Ba₅Nb₂O₁₀ (space group #36), interstitial Zn (Znᵢ) by the study of a defect in HSE06 (in r2SCAN's lattice) -> E_C − E_D (HSE06) 1.40 eV, distance of the deepest charge transition level from the closer band edge, calculated with HSE06 1.40 eV
MgSnN2 (space group Pna21), Co on Mg's site by the study of a defect in HSE06 (with r2SCAN's lattice and size correction) -> E_C − E_D (HSE06) 1.54 eV, distance of the deepest charge transition level from the closer band edge, calculated with HSE06 0.76 eV
Mg2InSbN4 (space group Pmn21), Mn on Sb's site by the study of a defect in HSE06 (with r2SCAN's lattice and size correction) -> E_C − E_D (HSE06) 1.61 eV, distance of the deepest charge transition level from the closer band edge, calculated with HSE06 0.66 eV
Ge₈Se₇S (space group #2), substitutional Al on the Ge site (AlGe) by the study of a defect in HSE06 (with r2SCAN+rVV10's lattice and size correction) -> E_C − E_D (HSE06) 0.69 eV, acceptor transition level of the defect above the valence band maximum (HSE06) 0.74 eV, distance of the deepest charge transition level from the closer band edge, calculated with HSE06 0.69 eV
InAl₃N₄ (space group #8), substitutional Mn on the In site (MnIn) by the study of a defect in HSE06 (with r2SCAN's lattice and size correction) -> E_C − E_D (HSE06) 2.49 eV, acceptor transition level of the defect above the valence band maximum (HSE06) 2.10 eV, distance of the deepest charge transition level from the closer band edge, calculated with HSE06 1.44 eV
Mg₅CdS₆ (space group #12), substitutional Bi on the Mg site (BiMg) by a hydrogen-like model (on r2SCAN's band mass) (remark: a hydrogen-like estimate) -> E_C − E_D (HSE06) 0.02 eV, distance of the deepest charge transition level from the closer band edge, calculated with HSE06 0.02 eV
zinc blende GeSi, substitutional S on the Ge site (SGe) by the study of a defect in HSE06 (with r2SCAN's lattice and size correction) -> E_C − E_D (HSE06) 0.27 eV, distance of the deepest charge transition level from the closer band edge, calculated with HSE06 0.41 eV
C₆O₃N₆ (space group #176), substitutional Br on the O site (BrO) by the study of a defect in HSE06 (with r2SCAN+rVV10's lattice and size correction) -> E_C − E_D (HSE06) 1.61 eV, distance of the deepest charge transition level from the closer band edge, calculated with HSE06 1.61 eV
Cu2GaAlTe4 (space group I-4), Te on Ga's site by the study of a defect in HSE06 (with r2SCAN+rVV10's lattice and size correction) -> E_C − E_D (HSE06) 1.22 eV, acceptor transition level of the defect above the valence band maximum (HSE06) 0.71 eV, distance of the deepest charge transition level from the closer band edge, calculated with HSE06 0.71 eV
Cd₂SnSiP₄ (space group #82), substitutional Ti on the Cd site (TiCd) by the study of a defect in HSE06 (with r2SCAN's lattice and size correction) -> E_C − E_D (HSE06) 1.02 eV, distance of the deepest charge transition level from the closer band edge, calculated with HSE06 0.95 eV
SrHfGeO₅ (space group #15), substitutional S on the Ge site (SGe) by the study of a defect in HSE06 (with r2SCAN's lattice and size correction) -> E_C − E_D (HSE06) 1.62 eV, distance of the deepest charge transition level from the closer band edge, calculated with HSE06 1.62 eV
MgHgSi2P4 (space group I-4), interstitial Na by the study of a defect in HSE06 (with r2SCAN's lattice and size correction) -> E_C − E_D (HSE06) 0.04 eV, acceptor transition level of the defect above the valence band maximum (HSE06) 2.15 eV, distance of the deepest charge transition level from the closer band edge, calculated with HSE06 0.04 eV